Calculated properties

r²SCAN+rVV10 run on TlMgScCl6 (P-31c) finished: bulk elastic modulus = 22 GPa
r²SCAN run on Pt2CoGa (I4/mmm) finished: bulk elastic modulus = 213 GPa